Ba2Cu3O5 [C2/m] by DFT (PBEsol) => density of states N(E) averaged over approximately E_F ± 0.4 eV 0.347 states/eV per atom
Ga3Al2B3P8 [P222], neutral aluminum-on-boron antisite defect (Al_{B}) (site 1 of 3), cell size N_atoms = 32 by HISS+SOC => theoretical max. energy gap near E_F 2.057 eV, theoretical energy separation between the highest filled and lowest empty states 2.057 eV
KLiS [P63/mmc] by DD-PBE0 => theoretical max. energy gap near E_F 4.888 eV, theoretical energy separation between the highest filled and lowest empty states 4.888 eV
CoPt3 [Pm-3m], Cr substituting for Co, 1 in 8 by DFT (PBEsol) (remark: doubtful) => total spin magnetic moment of the cell 22.37 Bohr magnetons
W3MoC4 [Imm2] by DFT (PBEsol) => theoretical band gap E_g 0.00 eV
Na3Ca3InP4 [P63mc], aluminum substituting for indium (Al_{In}), substituted fraction x = 1/4 by hybrid DFT (HSE06) => theoretical max. energy gap near E_F 1.710 eV, theoretical energy separation between the highest filled and lowest empty states 1.710 eV
(11-20) Mo3Ru2Ni surface [P-6m2], 5.4 Å thick layer by DFT (LDA) => work function φ 4.24 eV
NiAg2Al3 [P-6m2], neutral interstitial aluminum (Al_{i}), cell size N_atoms = 24 by hybrid DFT (HSE06) => density of states N(E) averaged over approximately E_F ± 0.4 eV 0.235 states/eV per atom
(110) Ti2TaSb surface [P4/mmm], 4.9 Å thick layer by DFT (r2SCAN) => γ_surf 1.50 J/m^2
VMo4Ge3 [I4/mcm] by DFT (PBEsol) => minimum optical phonon frequency ω_min at the Γ point (imaginary modes negative) 109.3 1/cm
CsKLi2TiSe4 [P2] by hybrid DFT (HSE06) => volumetric mass density 3.416 g/cm³, average nearest-neighbor distance 2.692 Å, unit-cell edge length a 6.241 Å, lattice constant b 6.213 Å, unit cell dimension c 7.399 Å, angle β between the conventional lattice vectors a and c 111.3 degrees
gamma-yttrium pyrosilicate [P21/c], cadmium substituting for yttrium (Cd_{Y}), substituted fraction x = 1/8 by DFT (PBEsol) => total spin magnetic moment of the cell 1 Bohr magnetons, maximum spin magnetic moment on a single atom 0.140 Bohr magnetons
ordered Ga0.75Al0.25As0.25Sb0.75 [Pmm2], silicon substituting for gallium (Si_{Ga}) (next to 4 Sb), substituted fraction x = 1/12 by PET-MAD-S 1.6+D3(BJ) (machine-learned potential) => energy of substitution 0.85 eV
ordered Mg0.5Cd0.5Te [P1] by DFT (PBEsol) => theoretical max. energy gap near E_F 1.451 eV, theoretical energy separation between the highest filled and lowest empty states 1.451 eV
Fe7Co [P-6m2] by SevenNet-l3i5 (machine-learned potential) => atomic volume 10.8 Å³/atom
pyrite-type PtP2 [Pa-3], neutral P vacancy, 24-atom cell by DFT (r2SCAN) => total spin magnetic moment of the cell 1 Bohr magnetons, maximum spin magnetic moment on a single atom 0.306 Bohr magnetons
ScHfZn2 [P4/mmm], (110) surface, 6.9 Å film by DFT (PBEsol) => density of states N(E) averaged over approximately E_F ± 0.2 eV 1.122 states/eV per atom
Nb5Ru [P4/mmm], neutral vacancy on the ruthenium sublattice (V_{Ru}), Nb-rich environment, 24 atoms per supercell by DFT (r2SCAN) => energy of formation 2.20 eV
Ti2Ni3Si4 [Cmce], (110) surface, 9.4 Å film by DFT (r2SCAN) => γ_surf 1.95 J/m^2
Au3Ag2Bi3 [P63/mcm], neutral silver-on-gold antisite defect (Ag_{Au}), cell size N_atoms = 32 by r²SCAN+SOC (remark: doubtful: the cells may differ in a second way, such as a distortion that only some of them made, so their differences needn't come from the stated change) => density of states N(E) averaged over approximately E_F ± 0.4 eV 0.350 states/eV per atom
(100) TaNb8 surface [I4/mmm], 19.6 Å thick layer by r²SCAN+SOC => work function φ 3.55 eV
ZnAlAsSe [R3m], (11-20) surface, 8.0 Å film by hybrid DFT (HSE06) => electron affinity 3.47 eV
ordered Sr0.5Ca0.5IrIn4 [Pmm2] by PET-MAD-S 1.6 (machine-learned potential) => G_H 37.65 GPa, aggregate Young's modulus Y (VRH) 95.11 GPa, maximum zone-centre vibrational frequency of the computational cell 237.4 1/cm, energy of mixing ΔE_mix (reference states: SrIrIn4 and CaIrIn4, both in space group Pmma) 0.805 meV/atom, VRH Poisson's ratio 0.263, longitudinal sound velocity v_l (polycrystalline) 3.741 km s⁻¹
CaY2AlO [P4/mmm] by mBEEF => atomic volume 21.6 Å³/atom